Computed values

With SevenNet-0 (machine-learned potential), we obtain for Nb4W2AgCu in R-3m an E_f of 0.18 eV atom⁻¹.
Calculations on NiV₇ in Im3̄m, No. 229 with HSE06 yield a DOS within ~0.2 eV of EF of 0.761 states/eV per atom.
Calculations on Al₄Co₃Cu in P3m1, No. 156 with PBEsol yield a total magnetic moment per atom of 0.44 μB/atom.
With WC, we obtain for GaMnNi₆ in P4/mmm, No. 123 (uniaxial strain ε = -0.8% along [001]) a total magnetic moment per atom of 0.64 μB/atom.
Calculations on LiNbRhAl in F-43m with MS0 yield an E_f of -0.63 eV atom⁻¹.
Calculations on C2H8FN4O4P in Cc with PET-MAD-S 1.6+D3(BJ) (machine-learned potential) yield a lowest optical phonon frequency at Γ (imaginary shown as negative) of 31.29 1/cm.
With r2SCAN, we obtain for Mn2Ru5RhGa4 in Cm (+1% biaxial strain in the (010) plane) (remark: not the ground state) a DOS within ~0.4 eV of EF of 0.587 states/eV per atom, a degree of spin polarisation around EF of 33.99 %, a largest on-site spin moment of 3.478 μ_B, a strain-induced change in total energy of 2.882 meV/atom and an average in-plane stress (tensile positive) of 3.390 GPa.
With Stillinger-Weber (force field), we obtain for ordered Zn₀.₂Cd₀.₂Hg₀.₆S₀.₄Te₀.₆ in Pm, No. 6 (+1% (001) biaxial strain) an atomic volume of 29.0 Å³/atom.